Simulation summary

formula, symmetry, theory, distance to the next valence band [eV]
Zn2Si2As3P, "C2, No. 5", r²SCAN, 0.07
CsNdSnS4, "P21/m, No. 11", r2SCAN+rVV10, 0.22
RbTlMgCl6, "P312, No. 149", r2SCAN+rVV10, 0.00
BaMg2(BO3)2, "P-1, No. 2", r²SCAN, 0.07
C12H11NO2, P-1, r2SCAN+rVV10, 0.19
Ga2Al2GeO8, "C2/m, No. 12", r²SCAN, 0.29
BeBr2·H2O, "Cmc21, No. 36", r2SCAN+rVV10, 0.37
Y11Ta5O28, "Pm, No. 6", r²SCAN, 2.81